Simulation summary

crystal & functional & remark & result \\
\hline
gas-phase dissociative attachment (e + Ti(NH$_{2}$) → NH$_{2}$ + Ti⁻) & r2SCAN-D4//ωB97X-D3(BJ) & not checked against measurements & thermodynamic threshold (T = 0 K) 3.16 eV \\
gas-phase reaction Al(N(CH3)2)Cl2 → AlHCl2 + CH3NCH2 & rev-vdW-DF2//PBE0-D3(BJ) & not checked against measurements & 298 K enthalpy of reaction 171.2 kJ/mol \\